First-principles data

| Crystal | Space group | System | Functional | Remark | Result |
|---|---|---|---|---|---|
| InKP | C2/m, #12 | substitutional Na on the K site, sublattice concentration 1/12 | DD-r²SCANH | - | calculated largest energy gap near the Fermi level 1.461 eV; calculated occupied-unoccupied gap 1.461 eV |
| Al3In3N4As2 | Cm, #8 | neutral missing In atom (site 1 of 3), pure-element reservoirs, 36-atom supercell | BEEF-vdW | doubtful: it includes the strain energy of another functional's geometry | ΔEf -1.55 eV |
| KFeMo2O8 | P-3m1 | neutral O vacancy (1-fold site), 36-atom cell | HSE12s | - | calculated occupied-unoccupied gap 0.781 eV; net spin magnetic moment per cell 15 μB; maximum atom-resolved spin moment 4.313 μB |
| Ga3FeMg2 | P63/mmc, #194 | (10-10)-oriented surface, 4.5 Å thick film | r2SCAN | - | density of states N(E) averaged over approximately EF ± 0.2 eV 0.373 states/eV per atom; maximum atom-resolved spin moment 2.792 μB |
| Al6PAs5 | C222, #21 | substitutional Te on the As site (site 1 of 3), sublattice concentration 1/10 | HSE06 | - | calculated largest energy gap near the Fermi level 1.786 eV; calculated occupied-unoccupied gap 0.000 eV |
| AlIn2AsSb2 | Pm, #6 | neutral In-on-Al antisite defect (next to 2 As and 2 Sb), 24 atoms per supercell | HSE06 | - | calculated largest energy gap near the Fermi level 0.484 eV; calculated occupied-unoccupied gap 0.484 eV |
| Zn2Mg2Sr | I4/mmm, #139 | (1 0 0)-oriented surface, 8.8 Å thick film | optB88-vdW | - | WF 3.45 eV |
| Ga3Pd2RhMg3 | P-62m, #189 | substitutional Sn on the Mg site, sublattice concentration 1/9 | r²SCAN+SOC | doubtful: it includes the strain energy of another functional's geometry | energy of substitution 0.53 eV |